Calculated properties

According to HSE06, BaSiCl6 (Fm-3m) (remark: doubtful) has a hole mass (harmonic mean over directions) of 2.948 m_e.
At the GGA-PBEsol level, Sr3Ge2O7 (I4/mmm) (+3% uniaxial strain along [110], other dimensions held) shows a hole mass (harmonic mean over directions) of 1.404 m_e, an energy relative to the unstrained cell of 8.549 meV/atom and a uniaxial stress, positive in tension of 7.642 GPa.
At the GLLB-SC level, InS (Pnnm, no. 58) shows a hole mass (harmonic mean over directions) of 0.809 m_e.
According to BLYP+D3(BJ), Mg$_{4}$SSe$_{3}$ (Pmm2, no. 25) (remark: doubtful) has a hole mass (harmonic mean over directions) of 0.910 m_e.
At the rVV10 level, C3H3N7S3 (P-1) (remark: doubtful) shows a hole mass (harmonic mean over directions) of 5.798 m_e.
According to r2SCAN+rVV10, h-BN (-1.5% biaxial strain in the (0001) plane) (remark: doubtful) has a hole mass (harmonic mean over directions) of 0.984 m_e.
According to GGA-PBEsol, Mg$_{7}$Se$_{5}$Te$_{2}$ (R3m, no. 160) (+2% uniaxial strain along [11-20], other dimensions held) has a hole mass (harmonic mean over directions) of 0.514 m_e, an energy relative to the unstrained cell of 2.227 meV/atom and a uniaxial stress, positive in tension of 1.296 GPa.
According to vdW-DF-cx, BaSrMgS2I2 (Cmcm) has a hole mass (harmonic mean over directions) of 0.809 m_e.